Ca2NH (space group R-3m) by RPA@r2SCAN => formation energy from the elements -0.8 eV atom⁻¹
Ba2Sr2Ca4Si3Ge (space group I4mm, No. 107) by r2SCAN+SOC => formation energy from the elements -0.6 eV atom⁻¹
TiRh2Al (space group Fm-3m, No. 225) by r2SCAN meta-GGA => DOS near EF (about ±0.2 eV) 0.759 states/eV per atom, mean Fermi speed 2.812 10⁵ m/s
Ba4SSe3 (space group P4/mmm, No. 123), on the lattice of Sr4SSe3 by r2SCAN meta-GGA (remark: without LO-TO splitting) => maximum zone-center phonon frequency (no LO-TO splitting) 237 cm^-1